Computed values

At the r²SCAN+rVV10//rev-vdW-DF2 level, the reaction CCHCCHO* → CCHCCO* + H* on Ru(10-15) (remark: not checked against measurements) shows a reaction energy with each species adsorbed separately of 0.08 eV. At the HSE06-D3(BJ)//r²SCAN+rVV10 with a ωB97M-V cluster correction level, the etch step (*Ge)(*Si)SiCl2 + Cl(g) → (*Si)SiCl3 + *Ge• (Cl• breaking the Si-Ge back bond, from the Si side; once the site has reacted with 1 Cl2) on Si0.5Ge0.5(100)-(2×1), with one Cl on each dimer atom (1.22 nm² cell) (remark: not checked against measurements; includes the strain of a crowded layer; its electronic state is in doubt; one random arrangement of the alloy; without the halogen atom's spin-orbit coupling) shows a product energy with respect to the separated reactants of -2.40 eV.